Calculated properties

Within SOGGA, the (101) surface of Nb5Ir4Pd in P4/mmm (11.2 Å film) is found to have a near-Fermi-level density of states (DOS, window half-width ≈ 0.2 eV) of 0.852 states/eV per atom.

The (100) surface plane of HfMn4P2 in P4_2/mnm, #136 (10.1 Å thick layer) was studied in PBEsol (remark: doubtful), where its near-Fermi-level density of states (DOS, window half-width ≈ 0.2 eV) equals 0.871 states/eV per atom, its degree of spin polarisation around EF equals -12.73 % and its maximum local spin moment equals 3.114 μB.